{"formula": "Fe₇Co", "sg": "Immm", "case": "(0 0 1) surface plane, top layer 2 Fe, then 2 Fe and FeCo", "xc": "r2SCAN", "work function Φ [eV]": 4.9}